Calculations on Mn5Pt (Cmmm, no. 65) (sheared by +1.12% between the [001] and [100] axes) with LDA (VWN) yield a density of states within about 0.4 eV of the Fermi level of 1.111 states/eV per atom and a largest spin moment on one atom of 2.206 μB.
With hybrid DFT (HSE06), we obtain for PuO (R-3m, no. 166) (+2.4% axial strain in the [1-100] direction) (remark: doubtful: the cells may be in different spin or electronic states, so their differences needn't come from the stated change) a density of states within about 0.4 eV of the Fermi level of 0.243 states/eV per atom and a largest spin moment on one atom of 4.500 μB.